DFT results

formula & symmetry & system & method & remark & result & expt. \\
\hline
tetragonal Ti$_2$CN & P4/mmm, no. 123 & on the lattice of Zr2CN & WC & - & density of states within about 0.2 eV of the Fermi energy 0.447 states/eV per atom; mean Fermi velocity ⟨v$_F$⟩ 4.602 10⁵ m/s & - \\
trigonal Si$_3$Ge$_2$Sn & P3m1, no. 156 & -0.5% uniaxial strain along [0001] & DFT-PBEsol & - & density of states within about 0.2 eV of the Fermi energy 0.078 states/eV per atom & - \\
cubic YAu & Pm$\bar{3}$m, no. 221 & on the lattice of YCu & DFT (LDA) & - & density of states within about 0.2 eV of the Fermi energy 0.634 states/eV per atom; mean Fermi velocity ⟨v$_F$⟩ 6.271 10⁵ m/s & - \\
cubic SrRuO3 & Pm-3m & - & TPSS & doubtful & density of states within about 0.2 eV of the Fermi energy 0.363 states/eV per atom; largest on-site spin moment 1.244 μ_B & SrRuO3 (perovskite, Pnma): ordered moment = 1.4 μB (for Ru, neutron diffraction) \\
BiTiO3 & P4mm & - & rev-vdW-DF2 & - & density of states within about 0.2 eV of the Fermi energy 0.469 states/eV per atom; spin polarization near the Fermi level 31.27 %; largest on-site spin moment 0.392 μ_B & - \\
trigonal Co$_3$Cu$_4$Al & P3m1, no. 156 & - & DFT-PBE & - & density of states within about 0.2 eV of the Fermi energy 0.573 states/eV per atom; spin polarization near the Fermi level -42.94 %; largest on-site spin moment 1.663 μ_B & - \\
rhombohedral Zr$_3$Mo$_2$N$_5$ & R$\bar{3}$m, no. 166 & -1.5% biaxial strain in the (0001) plane & optB88-vdW & - & density of states within about 0.2 eV of the Fermi energy 0.458 states/eV per atom & - \\
hexagonal SbNbBi$_2$I$_2$ & P$\bar{6}$m2, no. 187 & - & DFT (LDA) & - & density of states within about 0.2 eV of the Fermi energy 0.724 states/eV per atom & - \\